Calculated properties

crystal & system & theory & remark & result \\
\hline
COH* dissociation to CO* + H* at the (0001) surface of ruthenium & - & rev-vdW-DF2 & - & r(O···H) of the scissile bond in the transition structure 1.31 Å; magnitude of the TS imaginary frequency with the slab atoms held fixed 1563 cm^-1; Bader charge on the adsorbate in the transition state (net) -0.53 e; ΔZPE‡ (forward) -0.19 eV \\
HfO$_2$/SiO$_2$ on a (110)-oriented silicon substrate & O atom (bonded to 1 Si at 1.64 Å and 2 Hf at 2.11 to 2.20 Å; at the SiO2/HfO2 interface nearest the channel's lower face) in a stack & r²SCAN ΔSCF on HSE06 geometries & atoms' shifts narrowly missed their lab check; one small model of the interface & O 1s BE shift (vs. mean line inside the a-SiO$_2$ on top of the channel) -0.46 eV \\